Computed values

Crystal	Case	Functional	Remark	Fermi level position above the Al0.25Ga0.75N VBM where the stable charge state changes between +1 and 0 [eV]
nitrogen dangling bond with two Si neighbours and one Ga neighbour plus an added H atom, near the interface of Si3N4 grown on the polar faces of Al0.25Ga0.75N	within amorphous Si3N4, 1.1 Å from interface 1 (Al0.25Ga0.75N (0001), metal face, against Si3N4)	HISS	one site in one model; a metastable level in HSE06; a lower structure may be missing; the carrier is trapped on other atoms nearby; the same calculation in HSE06 missed its lab check	1.11